Simulation summary

At the HSE12 level, a (001) film of InI2 (about 11 Å thick) shows a calculated smallest direct gap of 2.816 eV.